First-principles data

formula  space group  system  method  remark  result
CaF2-type FeSi2  -  biaxially strained by +3.6% in the (001) plane, cell otherwise fixed  DFT (LDA)  doubtful: differences from other cells or methods may come from unequal k-meshes, smearings or other settings  lowest zone-center optical phonon frequency (negative if imaginary) 266.2 cm⁻¹
rhombohedral Be3Zn2Se2Te3  R3m, #160  -  hybrid DFT (HSE06)  -  average electron effective mass 0.21 mₑ
monoclinic NbTiCN  P2/m, #10  fixed VTiCN cell  DFT (PBEsol)  -  mean nearest-neighbor separation 2.064 Å; mean Nb-site bond distance (CN = 6) 2.121 Å
rhombohedral WMoO6 (tungsten molybdenum oxide)  R3m, #160  -  hybrid DFT (HSE06)  without LO-TO splitting  highest phonon wavenumber at q = 0 (without LO–TO splitting) 1092 cm⁻¹
tetragonal Cs2ThBr5I  I4mm, #107  [100] axis strained by +1.6%, remaining dimensions unchanged  PET-MAD-S 1.6 (machine-learned potential)  -  lowest zone-center optical phonon frequency (negative if imaginary) -25.38 cm⁻¹
tetragonal La2Mn2O3S2  I4/mmm, #139  -  DFT (r2SCAN)  -  ΔH_f -2.6 eV/atom
tetragonal Sc-Au-Ag compound Sc2AuAg  P4/mmm, #123  -  DFT (LDA)  -  DOS near E_F (about ±0.2 eV) 0.831 states/eV per atom; average v_F 4.005 10⁵ m/s
cubic In4Pd4BiSb3 (indium palladium bismuth antimonide)  P-43m, #215  -  revTPSS  doubtful: it includes the strain energy of another functional's geometry  ΔH_f -0.3 eV/atom
Rh2As  Fm-3m  -  DFT (r2SCAN)  -  lowest zone-center optical phonon frequency (negative if imaginary) 220.2 cm⁻¹; EPC constant λ 0.162; electron mean free path at 300 K 23.30 nm
Cu3Au-type Mn3Ge  -  -  DFT (LDA)  -  V/N 11 Å³ per atom
tetragonal Ti-Ru-Cu compound Ti4RuCu  P4/mmm, #123  -  hybrid DFT (HSE06)  -  lowest zone-center optical phonon frequency (negative if imaginary) 106.6 cm⁻¹
trigonal Ti4S5Te3  P3m1, #156  fixed Sn4S5Te3 cell  BEEF-vdW  doubtful: it relaxed to a cell whose proportions differ from the given one's by over 8%  calculated bandgap energy 0.0 eV
BaCdGa  P63/mmc  on the lattice of BaCdSn  hybrid DFT (HSE06)  -  calculated bandgap energy 0.0 eV
tetragonal Ga5P4Sb  I-4, #82  -  DFT (LDA)  -  directional harmonic mean hole mass ⟨1/m_h*⟩⁻¹ 0.163 mₑ
tetragonal Co-Ir-Ag compound CoIrAg  I4mm, #107  -  DFT (r2SCAN)  -  V/N 14 Å³ per atom
Sc3Br2ClI6  Cm  -  r2SCAN+D3(BJ)  -  highest Γ-point phonon frequency of the simulation cell 428.9 cm⁻¹; mixing energy relative to ScBrI2 and ScClI2 in the Cm structure 0.071 meV atom⁻¹